DFT results

| compound | space group | case | theory | remark | substitution energy [eV] |
|---|---|---|---|---|---|
| TaMo<sub>3</sub>S<sub>8</sub> | P-6m2 | chlorine substituting for sulfur (site 1 of 4), 1 in 24 | PBE+D3(BJ) | - | -0.5 |
| PdTe2 | Pa-3 | Co substituting for Pd, 1 in 8 | SevenNet-l3i5 (machine-learned potential) | - | 0.3 |
| ordered ZnTe<sub>0.25</sub>Se<sub>0.75</sub> | P-43m | indium substituting for zinc, 1 in 16 | PBE | - | 1.2 |
| Ga<sub>3</sub>As<sub>2</sub>Bi | P1 | zinc substituting for gallium (site 5 of 6), 1 in 12 | PBE | doubtful | 0.2 |
| In5AlN6 | P3m1 | Sn substituting for In (site 1 of 5), 1 in 15 | LDA | doubtful: it includes the strain energy of another functional's geometry | 0.4 |
| Fe<sub>6</sub>Al<sub>2</sub>C | P4/mmm | manganese substituting for iron (14-fold site), 1 in 24 | SevenNet-l3i5 (machine-learned potential) | - | -0.1 |
| Cs<sub>2</sub>PdBr<sub>4</sub> | P4/mmm | sulfur substituting for bromine, 1 in 16 | MACE-MPA-0 (machine-learned potential) | - | 1.9 |
| ordered Ge<sub>1.5</sub>Si<sub>1.5</sub>N<sub>4</sub> | P31c | tin substituting for silicon, 1 in 6 | PBE+D3(BJ) | doubtful: it includes the strain energy of another functional's geometry | 4.3 |
| Laves phase KBi<sub>2</sub> | - | germanium substituting for bismuth, 1 in 16 | LDA | doubtful: the k-mesh, or the interpolation on it, may be too coarse | 0.9 |
| Cs2PtC2 | P-3m1 | Au substituting for Pt, 1 in 6 | r²SCAN | doubtful | 1.2 |
| Mg3ZnO4 | P4/mmm | Al substituting for Zn, 1 in 4 | MACE-MPA-0+D3(BJ) (machine-learned potential) | - | -1.5 |
| diopside (CaMgSi2O6) | C2/c | Zn substituting for Mg, 1 in 4 | PBEsol | - | 3.2 |
| ordered MoSe<sub>1.5</sub>Te<sub>0.5</sub> | P3m1 | arsenic substituting for selenium (site 2 of 3), under -1.5% of biaxial strain in the (0001) plane, 1 in 27 | PBE+D3(BJ) | - | 1.3 |
| ZrNiSn | I-4m2 | Al substituting for Sn, under -1% of biaxial strain in the (001) plane, 1 in 8 | LDA | - | 1.0 |
| low cristobalite (SiO<sub>2</sub>) | - | boron substituting for silicon, 1 in 8 | WC | doubtful: it includes the strain energy of another functional's geometry | 3.3 |
| ordered In<sub>0.75</sub>Ga<sub>0.25</sub>Te<sub>0.5</sub>Se<sub>0.5</sub> | P3m1 | lead substituting for indium (next to 1 In and 3 Se), 1 in 12 | LDA | - | 1.1 |